W(110) (clean surface), reaction Ta(NtBu)(NMe2)3 → Ta(NtBu)(NMe2)2* + NMe2* (Ta(NtBu)(NMe2)3 = (tert-butylimido)tris(dimethylamido)tantalum) at a full inhibitor layer of butanethiol (bound by BuSH → C4H9S* + ½ H2; 6.1 per nm²), less one molecule per cell,, A = 1.48 nm², P = 10 Pa by transition-state theory on r²SCAN+rVV10 (remark: not checked against measurements; from a constrained structure, not a true saddle; the reference layer relaxed to a lower form; with estimated vibrations) -> log10 of the prefactor of the reaction from the adsorbed state in s⁻¹ (250 °C) 9.1, log10 of the rate constant of the reaction from the adsorbed state in s⁻¹ (250 °C) -49.6
Cu(111) (clean surface), reaction HfCp(NMe2)3 → Hf(C5H5)(NMe2)2* + NMe2* (HfCp(NMe2)3 = (cyclopentadienyl)tris(dimethylamido)hafnium) at a full inhibitor layer of isopropanol (bound by iPrOH → C3H7O* + ½ H2; 3.4 per nm²), less one molecule per cell,, A = 1.48 nm², P = 10 Pa by transition-state theory on r²SCAN+rVV10 (remark: not checked against measurements; a lower path may exist; the inhibitors move aside, over an unknown barrier; with estimated vibrations) -> log10 of the prefactor of the reaction from the adsorbed state in s⁻¹ (250 °C) 9.8, log10 of the rate constant of the reaction from the adsorbed state in s⁻¹ (250 °C) -13.6
pristine TiN(100), reaction Hf(OtBu)4 → C16H35HfO4* + H* (by C-H scission, with the H going to the surface's N; Hf(OtBu)4 = tetrakis(tert-butoxo)hafnium), A = 1.78 nm², P = 10 Pa by transition-state theory on r²SCAN+rVV10 (remark: this method missed its lab check on sticking probabilities) -> log10 of the prefactor of the reaction from the adsorbed state in s⁻¹ (250 °C) 12.5, log10 of the rate constant of the reaction from the adsorbed state in s⁻¹ (250 °C) 1.0
Ru(0001) (clean surface), reaction Ru(tmm)(CO)3 → C7H5O3Ru* + H* (by C-H scission; Ru(tmm)(CO)3 = tricarbonyl(trimethylenemethane)ruthenium) at a full inhibitor layer of butylsilane (bound by SiH3(nBu) → SiC4H10* + H2; 6.3 per nm²), A = 1.57 nm², P = 10 Pa by transition-state theory on r²SCAN+rVV10 (remark: not checked against measurements; a surface atom is drawn up, over an unknown barrier; from a constrained structure, not a true saddle; the reference layer relaxed to a lower form; with estimated vibrations) -> log10 of the prefactor of the reaction from the adsorbed state in s⁻¹ (250 °C) 12.5, log10 of the rate constant of the reaction from the adsorbed state in s⁻¹ (250 °C) -68.5